First-principles data

* Ni2Pt in C2/m: r²SCAN magnitude of the Ni spin magnetic moment with spin-orbit coupling 0.89 μB, magnitude of the Pt spin magnetic moment with spin-orbit coupling 0.31 μB, spin contribution to the total magnetic moment with SOC 1.94 μB per formula unit
* Sr2(OH)2ICl in P3m1: r2SCAN shifted to the HSE06 gap with spin–orbit coupling E_onset (direct absorption, α = 1/μm) 5.28 eV, calculated absorption onset relative to the band gap 1.24 eV, E_onset (direct absorption, α = 10/μm) 5.89 eV, 589 nm absorption coefficient due to k-conserving transitions 0.00 per μm, theoretical maximum power conversion efficiency of a 0.5 μm thick solar cell from direct absorption 0.0 %
* CsKGa2Cl8 in R-3, No. 148: r2SCAN+rVV10 ΔEf -1.81 eV per atom
* La8Mg2Al in C2/m, No. 12: r²SCAN imaginary part of the interband dielectric function at 3 eV 8.6, imaginary part of the interband dielectric function at 5 eV 3.7
* C14H17NO3 in P-1, No. 2: r2SCAN+rVV10 effective hole mass along a direction tilted 9° from the normal to the b–c plane 2.9 m₀, mh* (6° from b) 5.3 m₀, valence-band hole effective mass at an angle of 6° to the reciprocal axis c* 11 m₀
* Na2Pu2TiSe6 in C2/m: r2SCAN+rVV10 electric field gradient (EFG) Vzz at sodium nuclei -0.23 ×10²¹ V/m², EFG asymmetry (Na) 0.00, abs(CQ) for Na 0.573 MHz, maximum sodium nuclear quadrupole resonance (NQR) frequency 0.286 MHz, electric field gradient (EFG) Vzz at titanium nuclei -1.50 ×10²¹ V/m², EFG asymmetry (Ti) 0.80
* Mn5V4O12 in C2/c, No. 15: r2SCAN+U Mn–O nearest-neighbor distance 1.94 Å, V–O nearest-neighbor distance 1.98 Å
* WRuB4 in P-6m2: r²SCAN 5d-projected local density of states at the Fermi level per eV per tungsten atom 0.70, 4d-projected local density of states at the Fermi level per eV per ruthenium atom 0.73, 2p-projected local density of states at the Fermi level per eV per boron atom 0.12
* Ag6Au5Sn in Immm: r²SCAN imaginary part of the interband dielectric function at 3 eV 4.6, imaginary part of the interband dielectric function at 5 eV 4.1
* FrGeAt3 in R3m: r2SCAN shifted to the HSE06 gap with spin–orbit coupling n(0) 3.30, ε∞ 10.9, 589 nm refractive index 2.88, long-wavelength birefringence 0.034, birefringence at 589 nm 0.207, E_onset (direct absorption, α = 1/μm) 0.52 eV
* CaPdCu2Ga4 in R-3m, No. 166: r²SCAN free-carrier plasma energy without interband screening 5.75 eV, smallest principal value of unscreened ħω_p 1.51 eV, lowest plasmon frequency 13.54 eV, plasmonic quality factor −ε1/ε2 at 633 nm 0.28, solar energy absorption of an opaque layer 35 %, visible light transmittance of a 10 nm film 33 %
* Na4OsN3 in Cc, No. 9: r²SCAN net magnetic moment μ 0.00 Bohr magnetons per atom
* Y2ScMgO in P4/mmm, No. 123: r²SCAN volume per atom 21.1 Å³ per atom
* Cs2RbV3F12 in P-1, No. 2: r2SCAN+U Pugh ratio (K/G) 1.64, longitudinal wave speed cL 3.88 km s⁻¹, vt 2.25 km s⁻¹, Debye sound velocity vD 2.50 km s⁻¹, Debye temperature θD 289 K, minimum phonon thermal conductivity 0.70 W/m·K
* La3SnS6 in Cmc21, No. 36: r2SCAN+rVV10 3p-projected electron count per S site in the occupied bands 4.7, sulfur 3p band centre (filled states only, Fermi level at zero) -2.89 eV
* Ni4Cu2Si7 in C2/m, No. 12: r²SCAN reflection dip wavelength λ_dip 620 nm, reflectance at the dip 46 %